DFT results

DFT (LDA) gives Ba₃Sr₂SnS₆ (C2, No. 5) (remark: doubtful: it includes the strain energy of another functional's geometry) a ΔE_mix vs. C2/m Ba₅SnS₆ and C2/m Sr₅SnS₆ of 12.76 meV per atom. SOGGA gives Ba2Sr3SnS6 (C2) a ΔE_mix vs. C2/m Ba₅SnS₆ and C2/m Sr₅SnS₆ of 9.020 meV per atom.